Calculated properties

Calculations on a sheet of WSSe with HSEsol yield a calculated direct band gap of 2.223 eV.
With HSE06@PBE, we obtain for LiAgGa2S4 (I-42m) (+2.4% biaxial strain in the (001) plane) a calculated direct band gap of 2.400 eV.
Calculations on ordered CaSe0.5Te0.5 (P-6m2, hexagonal) with AM05 yield a calculated direct band gap of 1.810 eV.
With HSE06, we obtain for Ba2LiScO4 (P4/mmm) (-0.5% biaxial strain in the (001) plane) a calculated direct band gap of 3.204 eV.
Calculations on C2SiTi (R3m, rhombohedral) (in the NbSiC2 lattice) with LDA (VWN) yield a calculated direct band gap of 1.240 eV.
With PBE0@PBE, we obtain for LiBiO3 (R-3c) (+2% biaxial strain in the (0001) plane) a calculated direct band gap of 2.048 eV. Experimentally, unstrained LiBiO3 (Pccn) has a band gap of 1.63 eV.
Calculations on S2W (P6_3/mmc, hexagonal) (ε_[1-100] = +1.5%, uniaxial) with LDA yield a calculated direct band gap of 1.797 eV. In the lab, unstrained S2W (P63/mmc) shows a smallest direct gap of 2.0 eV (300 K, A exciton transition energy, exciton binding not added).
Calculations on N2SiZn (R3m, rhombohedral) ((0001) biaxial strain, ε = -2.4%) with PBE0@PBE yield a calculated direct band gap of 3.064 eV.
Calculations on ZrSiC2 (P3m1) with PBE0@PBE yield a calculated direct band gap of 1.783 eV.
With GW (G0W0 from PBE), we obtain for AlInPSb (Pmm2, orthorhombic) ((001) biaxial strain, ε = +1%) a calculated direct band gap of 0.659 eV.
Calculations on a sheet of Bi2Sb4Se6Te3 with GLLB-SC yield a calculated direct band gap of 1.758 eV.
With PBEsol, we obtain for Cl6CuInRb2 (Fm-3m, cubic) ((001) in-plane biaxial strain of +2.4%, no out-of-plane cell relaxation) a calculated direct band gap of 0.388 eV.
Calculations on ordered GaTe0.25Se0.75 (P-3m1, trigonal) with r²SCAN+D3(BJ) yield a calculated direct band gap of 1.107 eV.
Calculations on GeMg2O6Sn (R3, rhombohedral) ((11-20) in-plane biaxial strain of +2%, no out-of-plane cell relaxation) with PBE+D3(BJ) yield a calculated direct band gap of 1.934 eV.
Calculations on AlHf2KO6 (Amm2, orthorhombic) with r²SCAN yield a calculated direct band gap of 3.899 eV.
Calculations on AlGa3N6Sc2 (P3m1, trigonal) with r²SCAN yield a calculated direct band gap of 2.325 eV.